Calculated properties

CoGeMo₂Se₆ [No. 14] was studied in r²SCAN+rVV10, where its theoretical density equals 6.67 g/cm3, its signed distance to the hull of all other phases (positive above) equals 61 meV atom⁻¹ and its E_coh equals 4.25 eV per atom.
Within r²SCAN+U, MgMn₂MoO₆ [No. 146] is found to have a volume of 11.0 Å³/atom.
A (103) slab of Y₂Fe₃CoGe₄ [No. 115] was studied in DFT (r2SCAN), where its surface energy equals 1.19 J/m^2.
Ca₃La₃(BO₃)₅ [No. 186] was studied in r²SCAN0, where its computed min. direct gap equals 7.71 eV, its theoretical density equals 4.56 g/cm3 and its signed distance to the hull of all other phases (positive above) equals -12 meV atom⁻¹.
Within DFT (r2SCAN), YFeAl [No. 74] is found to have a ΔHf of -0.27 eV per atom.
Within r²SCAN+U, Fe₂VO₄ [No. 74] is found to have a theoretical density of 5.00 g/cm3 and a signed distance to the hull of all other phases (positive above) of 7 meV atom⁻¹.
CaSn₂ [No. 166] was studied in DFT (r2SCAN), where its ΔHf equals -0.55 eV per atom.
Within r²SCAN+U, Fe₆In₇GaO₂₁ [No. 6] is found to have a magnetic moment per atom of 0.00 μ_B/atom.
Ni2PdSnO5 [Pm] was studied in r²SCAN+U+rVV10, where its theoretical density equals 7.19 g/cm3, its signed distance to the hull of all other phases (positive above) equals 86 meV atom⁻¹ and its total DOS at the Fermi energy equals 0.09 per eV per atom.
MnSe [P4/nmm] was studied in hybrid DFT (HSE06), where its computed Eg equals 2.84 eV. Experimentally, MnSe (NaCl type, Fm-3m) has a band gap of 2.5 eV.
Within DFT (r2SCAN), ScMgCu4 [F-43m] is found to have a magnetic moment per atom of 0.00 μ_B/atom.
CsBaSi₂NH₆F₂₂ [No. 1] was studied in DFT (r2SCAN), where its bulk elastic modulus equals 14 GPa.
Within DFT (r2SCAN), LaMnFeCrN₄ [No. 25] is found to have a volume of 11.0 Å³/atom.
Within DFT (r2SCAN), Gd2MoO5 [P4/m] (remark: the magnetic order is undecided) is found to have a site magnetic moment (max.) of 6.88 μ_B, a saturation magnetization of 0.00 T and an energy advantage of parallel spin alignment over the best alternative arrangement of -3 meV per magnetic atom.
Within r²SCAN+rVV10, Bi₂IrO₅ [No. 71] is found to have a ΔHf of -1.19 eV per atom.
Within DFT (r2SCAN), K2MnH4 [Pnma] is found to have a volume of 17.6 Å³/atom.
Within r²SCAN+U, MgPO4 [P-1] (no spin) is found to have a theoretical density of 2.93 g/cm3.
BaTiO [No. 2] was studied in DFT (r2SCAN), where its ΔHf equals -1.85 eV per atom.
Co₄MnO₈ [No. 14] was studied in hybrid DFT (HSE06), where its ΔHf equals -1.32 eV per atom.
Li3CaCuS3 [R3m] was studied in AFQMC on cohesion (with the RPA's size correction), where its cohesive energy from auxiliary-field quantum Monte Carlo equals 3.90 eV per atom and its fraction of the cohesive energy due to electron correlation equals 32 %.
Within G0W0 with the Wannier-Mott model (from r²SCAN), chalcopyrite LiInSe₂ (remark: with the binding by the Wannier-Mott model) is found to have a computed G0W0+BSE optical gap of 3.04 eV. As measured, LiInSe2 (Pna21) has a band gap of 2.86 eV.
Within r²SCAN+rVV10, Y₂MnTe₄ [No. 166] is found to have a theoretical density of 5.57 g/cm3 and an E_coh of 4.44 eV per atom.
Within optB86b-vdW, Co2Zn3 [I4/mmm] (remark: the magnetic order is undecided) is found to have a magnetic moment per atom of 0.00 μ_B/atom.
Within DFT (r2SCAN), InF₃ [No. 167] is found to have a computed min. direct gap of 5.18 eV. Experimentally, it has a band gap of 8.2 eV.